CuRb2S4V(010) (Fddd), thickness t = 13.2 Å
functional: DFT-HSE06
calculated band gap: 1.81 eV

Br6CrMgRb(11-20) (P312), thickness t = 10.0 Å
functional: DFT-PBEsol
calculated band gap: 0.78 eV

Ag2Pt5Rh2 (Imm2)
functional: DFT-HSE06
calculated band gap: 0.00 eV

Hf2SSe5Sn (Cm), two-dimensional (2D) nanosheet, layer count 1
functional: HSE06+D3
calculated band gap: 1.00 eV

SiTe (P-3m1), two-dimensional (2D) nanosheet, layer count 1
functional: HSE03+SOC
remark: doubtful
calculated band gap: 0.26 eV
lab value: bulk SiTe (amorphous): optical gap 1.24 eV (mobility edge to mobility edge transition, pump-probe reflectivity)

Cu8Ge (I4/mmm), (100) surface, 7.6 Å film
functional: r²SCAN+SOC
calculated band gap: 0.00 eV

HOSY(010) (P21/m), thickness t = 7.7 Å
functional: DFT-PBEsol
calculated band gap: 2.86 eV

B5P2AsSb2 (Imm2)
functional: optB86b-vdW
calculated band gap: 0.53 eV

Cs2I3K, (11-20)-oriented slab, slab thickness ca. 10 Å, Miller indices {110} in the underlying cubic lattice, Na substitution at the outermost Cs positions
functional: DFT-HSE06
calculated band gap: 3.95 eV

La4Pd4Sn3Zn (Pm)
functional: DFT-HSE06
calculated band gap: 0.00 eV

CaLaS2, (110) film, about 12 Å thick ({100} on the underlying cubic axes), with Pb for the outermost Ca
functional: DFT-HSE06
calculated band gap: 0.00 eV

GeNiZr(001) (Pnma), thickness t = 3.6 Å
functional: HISS
calculated band gap: 0.00 eV

Pt2Te2Se3S5 (P1)
functional: DFT (LDA)
remark: doubtful: the gap is so narrow that the bands may be crossed or inverted
calculated band gap: 0.10 eV

AlCaGaZn2 (I-4m2)
functional: EV93
calculated band gap: 0.00 eV

AuSb2Sn (I-42d)
functional: DFT-HSE06
calculated band gap: 0.00 eV

ClNU (P4/nmm)
functional: HISS
remark: doubtful
calculated band gap: 2.11 eV

CdO4U(010) (Cmmm), thickness t = 7.1 Å
functional: DFT-HSE06
calculated band gap: 3.81 eV

GePt2SrZn, (100)-oriented slab, ~9 Å thick, indexed on the ordered crystal's axes, outermost Pt replaced by Pd
functional: DFT-HSE06
calculated band gap: 0.00 eV

Bi2HgSn, (11-20)-oriented slab, slab thickness ca. 9 Å, Miller indices {110} in the underlying cubic lattice, Mg substitution at the outermost Hg positions
functional: DFT-HSE06
calculated band gap: 0.00 eV

PdAuAg4 (C2/m), (100) surface, 8.5 Å film
functional: DFT-HSE06
calculated band gap: 0.00 eV

CoNiZr2 (P21/m)
functional: DFT-HSE06
calculated band gap: 0.00 eV

WMo (Amm2), (010) surface, 6.7 Å film
functional: DFT-HSE06
calculated band gap: 0.00 eV

Ag4Cu3 (I4mm), (100) surface, 4.2 Å film
functional: DFT (LDA)
calculated band gap: 0.00 eV

Mg2V3O8 (C2/m), (100) surface, 14.6 Å film
functional: DFT-r2SCAN
calculated band gap: 0.35 eV

PoY (Fm-3m)
functional: DFT-HSE06
calculated band gap: 0.00 eV

AgBaS2ScSe (Cmcm)
functional: DFT-HSE06
calculated band gap: 1.96 eV

Mg2PbS3 (P-3m1)
functional: r²SCAN+D3(BJ)
calculated band gap: 1.59 eV

CdZn4S2Te3 (Cm), (010) surface, 8.3 Å film
functional: HISS
calculated band gap: 3.16 eV

PbZnO2 (P4mm), sheet, 1 layer
functional: HSE06@PBE
calculated band gap: 2.10 eV

Cu3Mg3Y, (0001)-oriented slab, ~9 Å thick, indexed on the ordered crystal's axes, outermost Mg replaced by Zn
functional: DFT-HSE06
calculated band gap: 0.00 eV

HgMg2Se5Zn2(11-20) (R3m), thickness t = 8.3 Å
functional: HSE03
calculated band gap: 2.35 eV

Tl2TeCl4Br2 (I4/m)
functional: DFT-r2SCAN
calculated band gap: 2.53 eV